DFT results

Within DFT (LDA), the (110) surface plane of TiAuZn2 [F-43m] (8.8 Å thick) is found to have a work function of 4.80 eV.
The (110) surface of Sc5S2 [C2/c] (11.0 Å film) was studied in vdW-DF3-opt2, where its work function equals 3.45 eV.
A sheet of PdF4 [Cmce] (1 layer) was studied in r²SCAN+D3(BJ), where its work function equals 9.58 eV.
Within DFT-PBEsol, the (100) surface of MgGa2Al2 [I4/mmm] (10.3 Å film) is found to have a work function of 4.29 eV.
The (001) surface plane of Ti3CuGa3 [C2/m] (13.4 Å thick) was studied in DFT (LDA), where its work function equals 4.21 eV.
Sc on the W site (ScW) in a sheet of tungsten diselenide (25% Sc doping) was studied in hybrid DFT (HSE06) (remark: doubtful), where its work function equals 5.55 eV.
Within DFT (r2SCAN), the (001) surface of PtPd4Cu4 [I4/mmm] (3.7 Å film) is found to have a work function of 4.94 eV.
The (001) surface plane of Ti2VSi6 [C222] (19.4 Å thick) was studied in hybrid DFT (HSE06), where its work function equals 3.59 eV.